First-principles data

r2SCAN+U+rVV10 run on Hg3MnO2F6 (No. 164) finished: dNN(Mn–F) = 1.81 Å, dNN(Hg–O) = 2.05 Å
r2SCAN run on FeNi2GaN (No. 123) finished: dNN(Ni–N) = 1.88 Å, dNN(Fe–N) = 1.89 Å, dNN(Fe–Ga) = 2.66 Å
r2SCAN run on La3Ag2Al4 (No. 12) finished: shortest Al–Al distance = 2.69 Å, dNN(Ag–Al) = 2.75 Å, dNN(La–Al) = 3.14 Å
r2SCAN+rVV10 run on Dy2GeAt2 (No. 166) finished: dNN(Dy–Ge) = 2.89 Å, dNN(Dy–At) = 3.23 Å
r2SCAN+rVV10 run on Ba2Ni2Ge (No. 166) finished: dNN(Ni–Ge) = 2.42 Å, dNN(Ba–Ni) = 3.01 Å
r2SCAN run on LaFeAl4 (Pmma) finished: dNN(Fe–Al) = 2.33 Å, dNN(La–Fe) = 3.05 Å
r2SCAN run on ScMgSn2 (No. 123) finished: dNN(Mg–Sn) = 3.13 Å, dNN(Sc–Sn) = 3.13 Å
r2SCAN+rVV10 run on ordered NbTe0.5Se1.5 (No. 156) finished: dNN(Nb–Se) = 2.59 Å, dNN(Nb–Te) = 2.80 Å